DFT results

Ge7SiC4 in P3m1 by HISS → mean density of states in a window of roughly ±0.4 eV centred on EF 0.117 states/eV per atom
CaZnAl in C2/m, Cd atom occupying a Zn lattice site, substitution level 1/12 by PBEsol → mean density of states in a window of roughly ±0.4 eV centred on EF 0.481 states/eV per atom
Fe6CoNi3 in P4mm by r2SCAN+rVV10 → mean density of states in a window of roughly ±0.4 eV centred on EF 0.705 states/eV per atom, spin polarisation in the vicinity of the Fermi level -63.26 %, max. atomic spin moment ms 2.953 μ_B
IrAl3 in P63/mmc, Mo substituting for Ir, 12.5% Mo by r2SCAN → mean density of states in a window of roughly ±0.4 eV centred on EF 0.151 states/eV per atom